Computed values

Compound  Space group  Theory  Volume per atom [Å3/atom]
YTa₂Si₂C  P4/mmm  r²SCAN  17